rev-vdW-DF2 predicts that *Ir(CO) → *Ir + *CO on Ir(111) has an Ir-C bond length in the transition state (breaking bond) of 2.27 Å, a ν‡ (magnitude of the imaginary frequency, fixed slab) of 200 1/cm, a q_ads(TS), net Bader charge of -0.20 e and a ZPVE correction to the forward barrier height of -0.03 eV.